First-principles data

Within DD-PBE0 on HSE06 geometries, the C_Si-Ti_Si associate in β-trisilicon tetranitride (charge +1, spin 1/2, about C1 symmetry, nucleus: Si with 4 N at 1.72 to 1.73 Å, 1.72 Å from the atom with the most spin, the lower in isotropic coupling's size of 2 such) (remark: the isotropic part lacks core polarization) is found to have an isotropic part of the ²⁹Si hyperfine tensor of 30.4 MHz and a silicon-29 dipolar hyperfine coupling constant (A∥ − A_iso)/2 of 0.69 MHz.

Within DD-PBE0 on HSE06 geometries, the N_C-Ti_Si associate in 4H-carborundum (4H polytype, charge 0, spin 1/2, on the hexagonal site of C and the quasi-cubic site of Si, about Cs symmetry, nucleus: Si with 4 C at 1.85 to 1.91 Å, 3.22 Å from the atom with the most spin) (remark: the isotropic part lacks core polarization) is found to have an isotropic part of the ²⁹Si hyperfine tensor of -41.7 MHz and a silicon-29 dipolar hyperfine coupling constant (A∥ − A_iso)/2 of -1.69 MHz.

The Pt_Si-Li_i associate in elemental silicon-I (charge 0, spin 1/2, about C1 symmetry, nucleus: Si with 4 Si at 2.34 to 2.36 Å, 3.81 Å from the atom with the most spin) was studied in HSE06 hybrid DFT (remark: the ground state is unsure; the isotropic part lacks core polarization), where its isotropic part of the ²⁹Si hyperfine tensor equals -27.4 MHz and its silicon-29 dipolar hyperfine coupling constant (A∥ − A_iso)/2 equals -4.08 MHz.

Within PBEsol on HSE06 geometries, Au on Si's site in zinc-blende SiGe (F-43m) (an ordered alloy, charge 0, spin 1/2, about Cs symmetry, nucleus: Si with 4 Ge at 2.39 to 2.40 Å, 4.64 Å from the atom with the most spin, mean of 2 alike) (remark: not the lowest state that a search found; the ground state is unsure; sensitive to the k-mesh; rough, as it's sensitive to the k-mesh; the isotropic part lacks core polarization) is found to have an isotropic part of the ²⁹Si hyperfine tensor of -10.2 MHz and a silicon-29 dipolar hyperfine coupling constant (A∥ − A_iso)/2 of -2.25 MHz.